| Formula | Case | Theory | Formation energy E_f [eV] |
|---|---|---|---|
| cubic Laves phase SrPt2 | neutral vacancy on the strontium sublattice, in the platinum-rich limit, using a cell of 24 atoms | SevenNet-l3i5 (machine-learned potential) | -0.17 |